DFT results

Hf4AlSn (#97) was studied in DFT (r2SCAN), where its mean Bader charge on hafnium atoms equals 0.73 e, its mean Bader charge on aluminum atoms equals -0.79 e and its mean Bader charge on tin atoms equals -2.14 e. Within DFT (r2SCAN), Sr3Ga2P4 (#15) is found to have a mean Bader charge on strontium atoms of 1.45 e, a mean Bader charge on gallium atoms of 0.80 e and a mean Bader charge on phosphorus atoms of -1.49 e. Within DFT (r2SCAN), V2CrNiIr2Al2 (#115) is found to have a mean Bader charge on vanadium atoms of 1.10 e, a mean Bader charge on chromium atoms of 0.17 e, a mean Bader charge on nickel atoms of -0.63 e, a mean Bader charge on iridium atoms of -2.88 e and a mean Bader charge on aluminum atoms of 2.00 e. Within DFT (r2SCAN), ordered Zr0.125Ti0.875N (#225) is found to have a mean Bader charge on zirconium atoms of 2.06 e, a mean Bader charge on titanium atoms of 1.82 e and a mean Bader charge on nitrogen atoms of -1.85 e. Zr2Ru3Sb2 (#160) was studied in DFT (r2SCAN), where its mean Bader charge on zirconium atoms equals 1.59 e, its mean Bader charge on ruthenium atoms equals -0.97 e and its mean Bader charge on antimony atoms equals -0.14 e. Within DFT (r2SCAN), Ti2AlSi2 (#127) is found to have a mean Bader charge on titanium atoms of 1.23 e, a mean Bader charge on aluminum atoms of 1.43 e and a mean Bader charge on silicon atoms of -1.94 e. Sr3CdTa2O9 (#5) was studied in DFT (r2SCAN), where its mean Bader charge on strontium atoms equals 1.64 e, its mean Bader charge on cadmium atoms equals 1.34 e, its mean Bader charge on tantalum atoms equals 2.97 e and its mean Bader charge on oxygen atoms equals -1.35 e. Within DFT (r2SCAN), HfPdGe (P21/m) is found to have a mean Bader charge on hafnium atoms of 1.66 e, a mean Bader charge on palladium atoms of -0.81 e and a mean Bader charge on germanium atoms of -0.85 e. Within DFT (r2SCAN), Ac2AsH2I (#164) is found to have a mean Bader charge on actinium atoms of 1.92 e, a mean Bader charge on arsenic atoms of -1.72 e, a mean Bader charge on hydrogen atoms of -0.69 e and a mean Bader charge on iodine atoms of -0.74 e. Within DFT (r2SCAN), CoSn4 (#68) is found to have a mean Bader charge on cobalt atoms of -0.44 e and a mean Bader charge on tin atoms of 0.11 e. Within r²SCAN+rVV10, RbLiSnCl4 (P21/m) is found to have a mean Bader charge on rubidium atoms of 0.88 e, a mean Bader charge on lithium atoms of 0.89 e, a mean Bader charge on tin atoms of 1.33 e and a mean Bader charge on chlorine atoms of -0.77 e. Within DFT (r2SCAN), CaAgTl (#187) is found to have a mean Bader charge on calcium atoms of 1.39 e, a mean Bader charge on silver atoms of -0.65 e and a mean Bader charge on thallium atoms of -0.74 e. TTB-type K2CeNb5O15 was studied in r²SCAN+U, where its mean Bader charge on potassium atoms equals 0.88 e, its mean Bader charge on cerium atoms equals 2.20 e, its mean Bader charge on niobium atoms equals 2.92 e and its mean Bader charge on oxygen atoms equals -1.24 e. Y6P5Br (#12) was studied in DFT (r2SCAN), where its mean Bader charge on yttrium atoms equals 1.80 e, its mean Bader charge on phosphorus atoms equals -1.98 e and its mean Bader charge on bromine atoms equals -0.92 e. Within DFT (r2SCAN), Sc4Au2In5 (#10) is found to have a mean Bader charge on scandium atoms of 1.52 e, a mean Bader charge on gold atoms of -1.55 e and a mean Bader charge on indium atoms of -0.59 e. Within r²SCAN+rVV10, Cs2BeTiTe4 (#70) is found to have a mean Bader charge on cesium atoms of 0.79 e, a mean Bader charge on beryllium atoms of 1.53 e, a mean Bader charge on titanium atoms of 1.47 e and a mean Bader charge on tellurium atoms of -1.15 e.